[HSE12s] SrZnSi in P63/mmc, hexagonal, fixed BaZnSi cell: density of states within about 0.2 eV of the Fermi level = 0.193 states/eV per atom
[r2SCAN meta-GGA] SbSO in I4/mmm, tetragonal, -2% axial strain in the [110] direction (remark: doubtful: the average over energy may be far from the value at the Fermi level itself, and can even change the other way): density of states within about 0.2 eV of the Fermi level = 0.048 states/eV per atom
[WC] Mg2Pt4Zn2B in I4/mmm, tetragonal: density of states within about 0.2 eV of the Fermi level = 0.304 states/eV per atom
[DFT (PBEsol)] A15 Ta3Pt: density of states within about 0.2 eV of the Fermi level = 1.228 states/eV per atom, shear modulus (Hill average) = 104.2 GPa, Young's modulus (Hill average) = 273.6 GPa, elastic constant C11 = 466.8 GPa, elastic constant C12 = 133.0 GPa, elastic constant C44 = 75.28 GPa
[MS2] TiRuNiAl in F-43m: density of states within about 0.2 eV of the Fermi level = 0.749 states/eV per atom, mean Fermi velocity = 3.182 10⁵ m/s
[TASK] WPd4 in I4/m, tetragonal: density of states within about 0.2 eV of the Fermi level = 0.650 states/eV per atom
[r2SCAN+rVV10] NbV3Ni2 in Fmm2, orthorhombic, fixed Ta3NbNi2 cell: density of states within about 0.2 eV of the Fermi level = 1.189 states/eV per atom
[r2SCAN meta-GGA] YNiZn4 in P-6m2, hexagonal: density of states within about 0.2 eV of the Fermi level = 0.526 states/eV per atom, Drude plasma energy (mean over directions) = 4.746 eV, Drude plasma energy (in the basal plane) = 4.370 eV, Drude plasma energy (along c) = 5.421 eV, resistivity times mean free path, ρλ (mean over directions) = 12.11 10⁻¹⁶ Ω m², resistivity times mean free path, ρλ (in the basal plane) = 13.55 10⁻¹⁶ Ω m²